Computed values

Q: What does r2SCAN+rVV10 give for Ag2CdSnTe4 (space group I-42m)?
A: The shear modulus is 12.6 GPa, the Young's modulus is 34.6 GPa, the Poisson ratio is 0.37, the density is 5.97 g/cm³, the hydrostatic bulk modulus is 44.3 GPa and the universal anisotropy index is 0.99.

Task: estimate the r2SCAN meta-GGA result for orthorhombic Ag5 Bi1 S4 (space group Pmmn).
Answer: shear modulus 10.0 GPa, Young's modulus 27.4 GPa, Poisson ratio 0.37, density 6.71 g/cm³, hydrostatic bulk modulus 31.9 GPa and universal anisotropy index 1.1